According to r2SCAN+rVV10, Hf(NEtMe)4 adsorbed on fluorinated monoclinic HfO2(-111), with 18.3 F per nm² (coverage 0.76 per nm², intact) (remark: the surface is metastable, as it has a lower form; a bond of the surface opens) has a q<sub>ads</sub> (Bader, net) of 0.32 e and a vacuum energy level shift on adsorption of -1.63 eV.

According to rev-vdW-DF2, the CCCHCC/Ru(10-11) adsorption system has a total net Bader charge summed over the adsorbate atoms of -1.41 e, a work-function difference between the surface with and without the adsorbate, one adsorbate per 0.93 nm² of -0.29 eV and a highest harmonic vibrational frequency of the adsorbate of 3029 cm-1.

At the r2SCAN+rVV10 level, H<sub>2</sub>O<sub>2</sub> adsorbed on F-terminated Si(100)-(2×1) with one F per dimer atom (coverage 0.85 per nm², intact) (remark: at best metastable, as a reacted form is lower in r2SCAN+rVV10) shows a q<sub>ads</sub> (Bader, net) of 0.00 e and a vacuum energy level shift on adsorption of -0.50 eV.

According to rev-vdW-DF2, a single Ir atom adsorbed on Ir(111) with 7.8 preadsorbed O atoms per nm² (1.03 nm² cell) has a total net Bader charge summed over the adsorbate atoms of 0.84 e, a ΔWF on adsorption of -0.23 eV and a highest harmonic vibrational frequency of the adsorbate of 251 cm-1.